Simulation summary

Task: estimate the r2SCAN on HSE06 geometries result for Ge on Al's site next to Zr on Al's site in wurtzite AlN (space group P63mc) (charge +1, spin 1/2, about Cs symmetry, nucleus: Al with 4 N at 1.87 to 1.92 Å, 2.94 Å from the atom with the most spin, mean of 2 alike) (remark: this charge is never the stable one; the isotropic part lacks core polarization).
Answer: isotropic ²⁷Al HFCC 8.74 MHz and ²⁷Al dipolar hyperfine coupling b (A∥ = a_iso + 2b) -0.45 MHz

Task: estimate the DD-PBE0 on HSE06 geometries result for an oxygen vacancy defect adjacent to an oxygen vacancy defect in theta-aluminum(III) oxide (charge -1, spin 1/2, on the O site with 3 Al at a mean 1.83 Å and the O site with 3 Al at a mean 1.79 Å, about C1 symmetry, nucleus: Al with 4 O at 1.89 to 2.07 Å, with the most spin) (remark: the isotropic part lacks core polarization).
Answer: isotropic ²⁷Al HFCC 780 MHz and ²⁷Al dipolar hyperfine coupling b (A∥ = a_iso + 2b) 19.0 MHz